Computed values

InGaAl2N4 (space group R-3m), +2% biaxial strain in the (0001) plane / r²SCAN / strain normal to the (0001) plane -0.610 %
zinc gallium aluminum oxide Zn$_{2}$Ga$_{3}$AlO$_{8}$ (space group R-3m, rhombohedral), (0001) biaxial strain, ε = +3% / r²SCAN / strain normal to the (0001) plane -1.851 %
1T-HfS2 (space group P-3m1), +0.5% biaxial strain in the (0001) plane / r²SCAN+D3(BJ) / strain normal to the (0001) plane -0.207 %
magnesium zinc oxide MgZn$_{2}$O$_{3}$ (space group P3m1, trigonal), (0001) biaxial strain, ε = +1% / r²SCAN / strain normal to the (0001) plane -0.799 %
ordered In$_{0.5}$Al$_{0.5}$Sb (space group R3m, rhombohedral), (0001) biaxial strain, ε = -0.75% / r²SCAN / strain normal to the (0001) plane 0.397 %
ordered Sn$_{0.25}$Si$_{0.75}$ (space group R-3m, rhombohedral), (0001) biaxial strain, ε = +1.5% / r²SCAN / strain normal to the (0001) plane -0.594 %
intermetallic CdIr$_{2}$Sn$_{2}$ (space group P-3m1, trigonal), (0001) biaxial strain, ε = +3% / r²SCAN / strain normal to the (0001) plane -2.571 %
calcium lanthanum niobium oxide Ca$_{2}$LaNbO$_{6}$ (space group R3, rhombohedral), (0001) biaxial strain, ε = +2% / r²SCAN / strain normal to the (0001) plane -1.993 %
Al$_{3}$As$_{4}$B$_{3}$Sb$_{2}$ (space group P3m1, trigonal), (0001) biaxial strain, ε = +1.5% / r²SCAN / strain normal to the (0001) plane -0.541 %
tin hafnium oxide SnHfO$_{3}$ (space group R3m, rhombohedral), (0001) biaxial strain, ε = -4.5% / r²SCAN / strain normal to the (0001) plane 4.685 %
Ge$_{7}$SiSn$_{4}$ (space group P3m1, trigonal), (0001) biaxial strain, ε = -3% / r²SCAN / strain normal to the (0001) plane 1.325 %
BeCd2Te3 (space group P3m1), +1.2% biaxial strain in the (0001) plane / r²SCAN / strain normal to the (0001) plane -0.790 %